First-principles data

Task: estimate the HSE06-D3(BJ)//r2SCAN+rVV10 result for the reaction [C5H7O2]* + MoF6 → F* + [C5H7O2]MoF5* at a full inhibitor layer of acetylacetone (enol) (bound by Hacac → C5H7O2* + H*; 0.7 per nm²) on amorphous SiO2 film surface with an areal OH density of 4.1/nm² (1.45 nm² periodic slab model) (remark: not checked against measurements; a product has no bond to the surface, and might desorb; one patch of a glass that a learned potential made; other bonds change too; the slab has a lower form).
Answer: reaction energy (from the separated reactants to the adsorbed products) -0.97 eV

Q: What does HSE06 on r2SCAN geometries give for an O atom (bonded to 1 In, 1 Ga and 1 Zn; 2.82 Å from the defect) at an O vacancy holding one H (charge -1; as H on metal; the missing O was bonded to 2 Ga and 1 Zn; nearest metals Zn at 1.5 Å, Ga at 1.7 Å, Ga at 2.1 Å, In at 3.3 Å and In at 3.8 Å) in a-InGaZnO4 (low density, 5.24 g/cc) (remark: such values missed their lab check; a learned potential made the glass; metals trap two of the electrons, and in HSE06 such forms are almost never as stable as charge +1)?
A: The quadrupole coupling C_Q of ¹⁷O is 5.89 MHz.